Crystal & Symmetry & Case & Functional & Result \\
\hline
trigonal NbCs₂F₆ & No. 164 & - & GW (G₀W₀@r2SCAN) & computed lowest direct bandgap 4.29 eV; computed energy gap including spin-orbit interaction 4.19 eV; VBM quasiparticle weight Z 0.81; QP weight at the CBM 0.80 \\
rhombohedral AcKTe₂ & No. 166 & - & r2SCAN+rVV10 & centre of gravity of the occupied Te 5s states with respect to the top of the valence band -9.42 eV; Te 5p orbital occupancy per atom 4.7; centre of gravity of the occupied Te 5p states with respect to the top of the valence band -1.04 eV \\
monoclinic TiPu₂Tl₃Te₆ & No. 12 & - & r2SCAN+rVV10 & m_e* (8° from [100]) 6.1 m_e; electron mass parallel to the b-axis 8.7 m_e; electron effective mass in a direction tilted 8 degrees from the perpendicular to the ab plane 19 m_e \\
cubic UYF₆ & No. 225 & - & r2SCAN+U & Y 4d orbital occupancy per atom 0.9; centre of gravity of the occupied Y 4d states with respect to the top of the valence band -7.38 eV; U 6d orbital occupancy per atom 0.8; centre of gravity of the occupied U 6d states with respect to the top of the valence band -7.32 eV; U 5f orbital occupancy per atom 3.2; centre of gravity of the occupied U 5f states with respect to the top of the valence band -0.02 eV \\
orthorhombic AmScCsSe₅ & No. 63 & - & r2SCAN+rVV10 & computed band-gap energy 0.0 eV \\
trigonal Ir₇NiFe₄ & No. 164 & - & DFT (r2SCAN) & modulus of the Fe atomic spin moment with SO coupling 3.06 Bohr magnetons; modulus of the Ni atomic spin moment with SO coupling 0.80 Bohr magnetons; net spin magnetisation including spin-orbit coupling 1.08 μB per formula unit \\
rhombohedral Sr₆CdHfB₆O₁₈ & No. 148 & - & DFT (r2SCAN) & second-order elastic constant C11 120 GPa; second-order elastic constant C12 42.6 GPa; second-order elastic constant C13 56.5 GPa; second-order elastic constant C33 174 GPa; second-order elastic constant C44 47.1 GPa; second-order elastic constant C14 -1.4 GPa \\
tetragonal YbSr₄F₁₀ & No. 139 & - & DFT (r2SCAN) & CIE 1976 lightness 21; CIE 1976 a* coordinate 6; CIELAB b* -3; CIELAB chroma 7 \\
tetragonal Zn₃Pt₁₂Nb & No. 123 & - & DFT (r2SCAN) & Nb 4d contribution to N(E_F) in states per eV per Nb atom 0.36; Pt 5d contribution to N(E_F) in states per eV per Pt atom 0.77; Zn 3d contribution to N(E_F) in states per eV per Zn atom 0.013 \\
CaScSn & P4/nmm & - & DFT (r2SCAN) & volume scaling exponent of the magnetic moment 0.17; bulk modulus of elasticity 46.5 GPa \\
Cs2U(PO4)2 & P-3m1 & - & r2SCAN+U & computed lowest direct bandgap 1.97 eV; computed energy gap including spin-orbit interaction 1.79 eV \\
BaPu2O4 & Fd-3m & - & DFT (r2SCAN) & modulus of the Pu atomic spin moment with SO coupling 4.23 Bohr magnetons; net spin magnetisation including spin-orbit coupling 9.70 μB per formula unit \\
tetragonal Al₂RhNiLa & No. 129 & - & DFT (r2SCAN) & average Bader volume of La 21.2 Å^3; average Bader volume of Ni 25.4 Å^3; average Bader volume of Rh 24.2 Å^3; average Bader volume of Al 10.0 Å^3 \\
tetragonal ZnNaAs & No. 129 & - & DFT (r2SCAN) & second-order elastic constant C11 104 GPa; second-order elastic constant C12 15.5 GPa; second-order elastic constant C13 21.5 GPa; second-order elastic constant C33 71.7 GPa; second-order elastic constant C44 23.7 GPa; second-order elastic constant C66 14.6 GPa \\
orthorhombic Ga₇Ni₂Y₃ & No. 65 & - & DFT (r2SCAN) & nearest-neighbour bond length d(Ni–Ga) 2.35 angstrom; nearest-neighbour bond length d(Y–Ga) 2.93 angstrom \\
orthorhombic Ga₃Ag₅La₂ & No. 72 & - & DFT (r2SCAN) & La 5d contribution to N(E_F) in states per eV per La atom 1.10; La 4f contribution to N(E_F) in states per eV per La atom 0.11; Ag 4d contribution to N(E_F) in states per eV per Ag atom 0.083; Ga 4s contribution to N(E_F) in states per eV per Ga atom 0.052; Ga 4p contribution to N(E_F) in states per eV per Ga atom 0.81 \\
Ag3UBr2F6 & C2/m & - & r2SCAN+U & volume per atom 20 Å³/atom \\
Na3NiO3 & P-1 & - & hybrid DFT (HSE06) & computed band-gap energy 3.2 eV \\
Ca2Pt2Bi & C2/c & - & DFT (r2SCAN) & formation energy from the elements -0.9 eV atom⁻¹ \\
monoclinic CoYF₆ & No. 5 & - & r2SCAN+U & nearest-neighbour bond length d(Co–F) 1.90 angstrom; nearest-neighbour bond length d(Y–F) 2.17 angstrom \\
monoclinic Ru₂CrSr₆O₁₂ & No. 12 & - & r2SCAN+U & EFG V_zz (Cr) -1.71 ×10²¹ V/m²; asymmetry parameter η of the Cr EFG tensor 0.04; magnitude of the Cr quadrupole coupling constant 6.21 MHz; highest zero-field quadrupole resonance frequency of the Cr nuclei 3.11 MHz; EFG V_zz (Ru) -2.21 ×10²¹ V/m²; asymmetry parameter η of the Ru EFG tensor 0.13 \\
Sr3Ga5 & Cmcm & - & DFT (r2SCAN) & DOS at E_F 0.27 per eV per atom \\
orthorhombic Sn₃In₃Mg₂ & No. 47 & - & DFT (r2SCAN) & In 5s contribution to N(E_F) in states per eV per In atom 0.14; In 5p contribution to N(E_F) in states per eV per In atom 0.26; Sn 5s contribution to N(E_F) in states per eV per Sn atom 0.083; Sn 5p contribution to N(E_F) in states per eV per Sn atom 0.45 \\
K3ScOs2O9 & P-3m1 & 189Os Mössbauer spectrum & DFT (r2SCAN) & Os isomer shift relative to a ¹⁸⁹Ir source -0.78 mm/s \\
Ag3AsS4 & Pmn21 & - & r2SCAN shifted to the HSE06 gap & computed absorption threshold measured from the band-gap energy 0.10 eV; direct-transition absorption onset at α = 10 × 10⁴ cm⁻¹ 2.45 eV; direct contribution to the absorption coefficient at 589 nm 5.7 per μm; ideal PCE at 0.5 μm absorber thickness (direct transitions only) 28.0 % \\
hexagonal Al₃Sc₅Y & No. 193 & - & DFT (r2SCAN) & modulus of rigidity 49.3 GPa; modulus of elasticity 119 GPa; Poisson ratio 0.21; crystallographic density D_x 3.28 g/cm³; bulk modulus of elasticity 68.4 GPa; elastic anisotropy (universal index) 0.09 \\
rhombohedral antimony triiodide & No. 148 & - & r2SCAN+rVV10 & magnitude of the I quadrupole coupling constant 723 MHz; highest zero-field quadrupole resonance frequency of the I nuclei 215 MHz \\
LaMgPd2Si2 & P-3m1 & - & DFT (r2SCAN) & computed band-gap energy 0.0 eV \\
monoclinic PuNa₂GeS₄ & No. 10 & - & DFT (r2SCAN) & nearest-neighbour bond length d(Pu–S) 2.66 angstrom; nearest-neighbour bond length d(Ge–S) 2.70 angstrom; nearest-neighbour bond length d(Na–S) 2.90 angstrom \\
YAg8Zn4 & I4/mmm & - & DFT (r2SCAN) & average Bader volume of Y 16.6 Å^3; average Bader volume of Ag 19.0 Å^3; average Bader volume of Zn 13.8 Å^3 \\
orthorhombic InPtSr & No. 62 & - & DFT (r2SCAN) & average Sr Bader charge 1.36 e; average Pt Bader charge -1.58 e; average In Bader charge 0.22 e \\
triclinic C₁₃H₈Br₂INO & No. 2 & - & r2SCAN+rVV10 & N 2p orbital occupancy per atom 3.5; centre of gravity of the occupied N 2p states with respect to the top of the valence band -4.33 eV; I 5p orbital occupancy per atom 4.9; centre of gravity of the occupied I 5p states with respect to the top of the valence band -1.72 eV; Br 4p orbital occupancy per atom 5.0; centre of gravity of the occupied Br 4p states with respect to the top of the valence band -2.78 eV \\